Calculated properties

Crystal	Space group	Method	Result
Na$_2$NpO$_3$ (sodium neptunium oxide)	C2/m, No. 12	r2SCAN+U	NN Np–O separation 2.25 Å; NN Na–O separation 2.38 Å
LiNbOsGe	F-43m	r²SCAN	NN Li–Ge separation 2.65 Å; NN Li–Nb separation 2.65 Å; NN Nb–Os separation 2.65 Å
europium orthochromite (CrEuO$_3$)	-	r2SCAN+U	NN Cr–O separation 1.96 Å; NN Eu–O separation 2.33 Å
Li$_3$Mg$_4$Cu intermetallic	P4/mmm, No. 123	r²SCAN	NN Mg–Cu separation 2.74 Å; NN Li–Mg separation 2.96 Å